formula	symmetry	system	method	calculated electronic band gap [eV]
PdPt2	I4/mmm	(110)-oriented surface, 9.8 Å thick layer	HSE	0.00
Au2Ag2SnBi	I4mm	(100) surface, 6.2 Å film	HSE	0.00